First-principles data

Bi1 Ca1 Pd1 [No. 216]
functional: HSE06 hybrid DFT
theoretical VBM–CBM gap: 0.00 eV

As1 Au1 Si1 [No. 160], ε_[11-20] = +3%, uniaxial
functional: r2SCAN meta-GGA
E(ε) − E(0): 6.122 meV per atom
uniaxial stress σ (positive in tension): 2.811 GPa

Br2 Cl4 Li2 Re1 [No. 2]
functional: r2SCAN+rVV10
remark: not the ground state; doubtful
hole effective mass mh* harmonically averaged over directions: 1.646 mₑ

Ba1 F6 Si1 [No. 225]
functional: N12
E_f: -3.63 eV/atom
measured: Ba1 F6 Si1 (R-3m): formation enthalpy -2894 kJ/mol (298 K)

As2 Ga3 P1 [No. 25]
functional: r2SCAN meta-GGA
E_f: -0.47 eV/atom

Ca1 I6 In2 Mg1 [No. 6]
functional: rVV10
hole effective mass mh* harmonically averaged over directions: 0.541 mₑ
Hill-averaged shear modulus GH: 6.04 GPa
isotropic Young's modulus in the Voigt–Reuss–Hill (VRH) scheme: 16.24 GPa
Voigt-Reuss-Hill Poisson ratio ν_VRH: 0.345

Al1 B1 Ga1 N3 [No. 44]
functional: HSE06 hybrid DFT
lowest zone-center optical phonon frequency (negative if imaginary): 213.0 cm⁻¹

La4N2Te3 [C2/c]
functional: r2SCAN meta-GGA
remark: without LO-TO splitting
maximum zone-center phonon frequency (no LO-TO splitting): 495 cm⁻¹